Computed values

| Formula | Symmetry | Case | Theory | Distance from La to its farthest first-shell neighbor [angstrom] | ⟨ε⊥⟩ [%] |
|---|---|---|---|---|---|
| LaBrCl2 | Pm | under uniaxial strain of +3% in the [100] direction | DFT (PBEsol) | 3.118 | -0.734 |